Simulation summary

[ωB97X-D3(BJ)] gaseous CuF2, name: copper difluoride: Hirshfeld charge on Cu = 0.85 e, net charge on each F atom from Hirshfeld population analysis = -0.43 e, Hirshfeld spin population on the Cu atom = 0.89, Hirshfeld spin density on each fluorine atom = 0.06
[rev-vdW-DF2] (101) surface of α-cristobalite SiO2 with 4.9 Q³ silanols/nm², band of the torsion of OH bonded to Si (mixed with the symmetric N-C stretch of CH3 bonded to N; the 2nd highest in wavenumber of 3 such; one mode per cell) at the reacting site after the step O-H* + SiMe2(NMe2)2 → O-SiMe(NMe2)2* + CH4, A_cell = 1.6 nm² (remark: not checked against measurements; the product may have lower forms): IR intensity per cell with the field normal to the surface = 40 km/mol
[harmonic free energies on rev-vdW-DF2] an adlayer of NH3 on Ru(10-11), 0.93 nm² cell (remark: rough, and ignores reactions): equilibrium areal density of the adsorbate at 200 °C and a NH3 pressure of 10 Pa = 1.1 per nm², equilibrium areal density of the adsorbate at 300 °C and a NH3 pressure of 10 Pa = 0.0 per nm², equilibrium areal density of the adsorbate at 400 °C and a NH3 pressure of 10 Pa = 0.0 per nm²
[PBEsol on r2SCAN geometries] ZnTe (zinc telluride) [F-43m, no. 216], interstitial Li atom at a coherent twin interface on the (111) plane, rotational twin, charge state +1 (remark: not checked against measurements): minimum segregation energy over sites in the planar fault, for the side of the polar fault on which the defect has the lower energy, negative if bound to the fault = -0.017 eV
[B3LYP-D4/C-PCM] Si(OH)F2-OSiH3 dissolved in water, before the bond indicated by the dash is attacked: Si-O bond distance (bond to the leaving group) = 1.585 angstrom
[ωB97X-D3(BJ)] gaseous GeCl2(NH3), name: amminedichlorogermanium: Hirshfeld charge on Ge = 0.23 e, net charge on each Cl atom from Hirshfeld population analysis = -0.27 e, partial charge carried by the NH₃ ligand in the Hirshfeld scheme = 0.30 e
[TASK] Si dangling bond (Si₂Ge back-bonds) near the interface of SiO2 with Si0.5Ge0.5(001) strained to the Si lattice, within Si0.5Ge0.5, 0.8 Å from interface no. 2 (remark: one site in one model; the same calculation in HSE06 failed its lab check on Si and SiC): 0/-1 CTL relative to the Si0.5Ge0.5 VBM = 0.32 eV
[DFT (r2SCAN)] amorphous form of InGaZnO4, O atom (bonded to 1 In and 2 Ga; 1.80 Å from the defect) at interstitial H (charge +1; as a hydroxyl; nearest metals In at 2.3 Å, Ga at 2.4 Å, In at 2.5 Å, Ga at 2.6 Å and Ga at 2.9 Å) (remark: such values missed their lab check; a learned potential made the glass): ¹⁷O quadrupolar coupling constant C_Q = 4.71 MHz, EFG tensor asymmetry = 0.21
[DFT (PBEsol)] (Y, Nb) co-doped monoclinic ZrO2 (P21/c) with 12.5% Y and 12.5% Nb on the cation sites, zero stress, one Zr24Y4Nb4O64 special quasirandom structure (SQS): average low-frequency dielectric constant at constant strain = 22.1, smallest principal value of εr^S (static) = 17.7, intermediate principal component of the static permittivity tensor (clamped) = 23.1, highest principal static relative permittivity at constant strain = 25.5
[PBEsol at r2SCAN's lattice] beta-trisilicon tetranitride, vacancy–P defect pair (VSi–PSi), charge -3, Cs symmetry, local vibrational mode: the 2nd highest of 3 found about its light atoms, mostly of atoms other than the defect's P, in a phonon gap (remark: its lab check passed, but had no case like this; further local modes may be missing): mode frequency (harmonic) = 789 1/cm
[DFT (r2SCAN)] one Ga atom dissolved in the fluorosilicate dielectric (SiOF) with 7% F, in the +3 charge state, mean over the most stable site of each cell (remark: this method missed its lab check; the glass is a bond-switching model): nearest-neighbour distance from Ga = 1.90 angstrom
[DFT (PBEsol)] fluorinated monoclinic ZrO2(-111), with 18.0 F per nm², band of the Zr-F stretch of F bonded to two Zr (mixed with the antisymmetric Zr-F stretch of F bonded to three Zr; skeletal bend at Zr bonded to five F and three O; 6 modes per cell), A_cell = 1.3 nm² (remark: such values missed their lab check in r2SCAN+rVV10; less sure, as it couples to atoms that were held): intensity-weighted band centre (harmonic) = 527 1/cm